Ga–O bond cleavage in GaF2(H2O)-OGa(OH)2(H2O) (a cluster model of Ga2O3) by HF together with H3O⁺ in aqueous solution, 3 extra explicit H2O, [preassociated etchant] = 1 M, via initial coordination of the entering group to the metal; r2SCAN-D4/SMD//B3LYP-D4 (remark: this method missed its lab check; includes the metal's uptake of water; the metal may hold too few waters; forms with a further bridge, which can be much lower, were left out); Gibbs energy of the product complex relative to the separated reactants (25 °C) -64.8 kJ/mol
aqueous hydrolysis of the Si–P bond in the Si(OH)3–PH2 cluster model of P-doped Si, neat H₂O, associative path, 3 added explicit H₂O; ωB97M-V/SMD//B3LYP-D4 (remark: this method missed its lab check); Gibbs energy of the product complex relative to the separated reactants (25 °C) -72.0 kJ/mol
aqueous Si(CH2SiH3)F2-CH2SiH3 + HF reaction (Si-C cleavage, SiC or SiCO cluster model), 3 added explicit waters, c(etchant) = 1 mol/L, along the associative path; LC-ωPBE-D3(BJ)/SMD//B3LYP-D4 (remark: this method missed its lab check); Gibbs energy of the product complex relative to the separated reactants (25 °C) -51.6 kJ/mol
the aqueous cleavage of the Si-F bond of Si(SiH3)3-F (a cluster model of silicon after a halogen's etch) by water (helped by HF), 3 further explicit waters, etchant at 1 mol/L, associative path; ωB97M-V/SMD//B3LYP-D4 (remark: this method missed its lab check); Gibbs energy of the product complex relative to the separated reactants (25 °C) 38.7 kJ/mol
reaction of the SnO2 model cluster Sn(OH)3-OSn(OH)3 with two molecules of HF in water that breaks the Sn–O bond, 3 extra explicit H2O, [preassociated etchant] = 1 M, via initial coordination of the entering group to the metal; ωB97M-V/C-PCM//B3LYP-D4 (remark: this method missed its lab check; includes the metal's uptake of water; the metal may hold too few waters; forms with a further bridge, which can be much lower, were left out); Gibbs energy of the product complex relative to the separated reactants (25 °C) -143.2 kJ/mol
the aqueous cleavage of the Si-Si bond of Si(NH2)3-SiH3 (a cluster model of silicon-rich nitride) by water, 3 further explicit waters, in pure water, associative path; ωB97M-V/C-PCM//B3LYP-D4 (remark: this method missed its lab check); Gibbs energy of the product complex relative to the separated reactants (25 °C) -108.4 kJ/mol
acid hydrolysis of the Si–N bond in the silicon nitride cluster model SiF3-NHSiH3 by H3O⁺ in aqueous solution, 3 added explicit waters, c(etchant) = 1 mol/L, along the associative path; PBE0-D3(BJ)/SMD//B3LYP-D4 (remark: this method missed its lab check); Gibbs energy of the product complex relative to the separated reactants (25 °C) -19.8 kJ/mol